ωB97M-V without VV10//ωB97X-D3(BJ) run on gaseous BH3(NCMe), name: (acetonitrile)trihydridoboron finished: total dipole moment = 7.60 D
ωB97M-V without VV10//ωB97X-D3(BJ) run on gaseous SOCl2, name: thionyl chloride finished: total dipole moment = 1.52 D
ωB97M-V without VV10//ωB97X-D3(BJ) run on gaseous InCl2(dmp), name: dichloro(3-dimethylaminopropyl)indium finished: total dipole moment = 6.45 D
ωB97M-V without VV10//ωB97X-D3(BJ) run on gaseous TeMe(vinyl), name: methyl(vinyl)tellurium finished: total dipole moment = 0.93 D
ωB97X-D3(BJ) run on gaseous ReF6 finished: permanent dipole moment = 0.00 D
scalar-relativistic r2SCAN run on pair of neutral Ge and Y atoms in vacuum, lowest electronic state found, positive when Y carries the partial positive charge finished: electric dipole moment at an internuclear distance of 0.3 Å = 0.93 D, electric dipole moment at an internuclear distance of 0.35 Å = -0.60 D, electric dipole moment at an internuclear distance of 0.4 Å = 1.93 D, electric dipole moment at an internuclear distance of 0.45 Å = 3.00 D, electric dipole moment at an internuclear distance of 0.5 Å = 2.53 D, electric dipole moment at an internuclear distance of 0.6 Å = 3.67 D
ωB97X-D3(BJ) run on gaseous Mo(OH)2Cl2 finished: permanent dipole moment = 1.90 D
scalar-relativistic r2SCAN run on pair of neutral Kr and Cd atoms in vacuum, lowest electronic state found, positive when Cd carries the partial positive charge finished: electric dipole moment at an internuclear distance of 3.5 Å = -0.50 D